Calculated properties

Q: What does DFT (PBEsol) give for Hf₅TiMo₂Ga₄ (Cm, monoclinic)?
A: The longitudinal speed of sound in a polycrystal is 4.543 km/s, the transverse speed of sound in a polycrystal is 2.414 km/s and the elastic Debye temperature is 310.2 K.

Q: What does DFT (PBEsol) give for CdHgSnGeAs4 (I-4)?
A: The longitudinal speed of sound in a polycrystal is 3.733 km/s, the transverse speed of sound in a polycrystal is 1.896 km/s and the elastic Debye temperature is 212.0 K.

Q: What does HSE06 hybrid DFT give for CsYIn₂BrCl₅ (P1, triclinic)?
A: The longitudinal speed of sound in a polycrystal is 1.803 km/s, the transverse speed of sound in a polycrystal is 0.875 km/s and the elastic Debye temperature is 86.68 K.

Q: What does DFT (PBEsol) give for Sr₂Lu₂Cu₂Se₃S₃ (Cm, monoclinic)?
A: The longitudinal speed of sound in a polycrystal is 3.991 km/s, the transverse speed of sound in a polycrystal is 2.226 km/s and the elastic Debye temperature is 265.1 K.

Q: What does PET-OMAD-S (machine-learned potential) give for SrIn₅ (F4̄3m, cubic)?
A: The longitudinal speed of sound in a polycrystal is 2.761 km/s, the transverse speed of sound in a polycrystal is 1.151 km/s and the elastic Debye temperature is 128.4 K.

Q: What does DFT (PBEsol) give for ScRu₂RhB₂ (Cmmm, orthorhombic)?
A: The longitudinal speed of sound in a polycrystal is 6.966 km/s, the transverse speed of sound in a polycrystal is 3.759 km/s and the elastic Debye temperature is 540.2 K.

Task: estimate the DFT (PBEsol) result for Zr3NbPd4Ga4 (Cm).
Answer: longitudinal speed of sound in a polycrystal 4.816 km/s, transverse speed of sound in a polycrystal 2.203 km/s and elastic Debye temperature 291.7 K

Q: What does PET-OMat-S (machine-learned potential) give for AlInGa₄P₄Sb₂ (C2, monoclinic)?
A: The longitudinal speed of sound in a polycrystal is 4.865 km/s, the transverse speed of sound in a polycrystal is 2.762 km/s and the elastic Debye temperature is 314.4 K.

Task: estimate the HSE06 hybrid DFT result for Sr2Ag3AuAl6 (P-6m2).
Answer: longitudinal speed of sound in a polycrystal 4.843 km/s, transverse speed of sound in a polycrystal 2.866 km/s and elastic Debye temperature 346.6 K

Q: What does DFT (PBEsol) give for Cd₃ZnTe₃S (Pmm2, orthorhombic)?
A: The longitudinal speed of sound in a polycrystal is 3.465 km/s, the transverse speed of sound in a polycrystal is 1.713 km/s and the elastic Debye temperature is 184.6 K.

Task: estimate the PET-OMAD-S (machine-learned potential) result for CaAgSb (F-43m).
Answer: longitudinal speed of sound in a polycrystal 3.866 km/s, transverse speed of sound in a polycrystal 2.176 km/s and elastic Debye temperature 245.5 K

Task: estimate the DFT (PBEsol) result for La2PdCu3 (Pmm2).
Answer: longitudinal speed of sound in a polycrystal 3.644 km/s, transverse speed of sound in a polycrystal 1.494 km/s and elastic Debye temperature 184.4 K